Calculated properties

formula & space group & functional & partial DOS of Ir 5d states at E$_F$ per eV and Ir atom & partial DOS of Sn 5s states at E$_F$ per eV and Sn atom & partial DOS of Sn 5p states at E$_F$ per eV and Sn atom \\
\hline
Mg$_5$Ir$_4$Sn & C2/m, monoclinic & r²SCAN & 0.45 & 0.042 & 0.34 \\